| Compound | System | Theory | Remark | Vibrational frequency of F in the fixed host (lowest of three modes) [cm⁻¹] | Vibrational frequency of F in the fixed host (middle of three modes) [cm⁻¹] | Vibrational frequency of F in the fixed host (highest of three modes) [cm⁻¹] |
|---|---|---|---|---|---|---|
| subsurface F_i below the stepped Ir(211) surface | adsorbate density 5.5 F nm⁻² (4/cell), lowest-energy subsurface position of the weakest-bound atom for depths down to 2.15 Å, remaining adsorbates on the surface | rev-vdW-DF2 | a host atom moved far off its site; metastable, as a structure with a displaced host atom lies lower | 218 | 224 | 266 |